First-principles data

r2SCAN gives NaNO2 (space group Imm2) (remark: without LO-TO splitting) a top zone-centre optical mode of 1367 1/cm. Experiment gives it a highest zone-centre phonon of 1320 cm⁻¹ (ferroelectric, 298 K, nu1 internal mode, A1; only TO frequencies listed).

r2SCAN gives the (001) surface of TiCu3Zn (space group Cmcm) a surface energy σ of 1.74 J m⁻².

r2SCAN gives Li$_2$AgAl (space group F$\bar{4}$3m) a calculated E$_{gap}$ of 0.00 eV.

r2SCAN predicts that Au3Hg7 (space group C2/m) has a crystallographic density D$_x$ of 14.12 g cm⁻³, a decomposition energy (negative if stable) of 55 meV/atom, a cohesive energy per atom of 1.31 eV atom⁻¹ and a DOS(E$_F$) of 0.28 per eV per atom.